1. Cd3ZnSe4 (cadmium zinc selenide) (space group Pm): Stillinger-Weber (force field) cell volume per atom 26.4 Å³/atom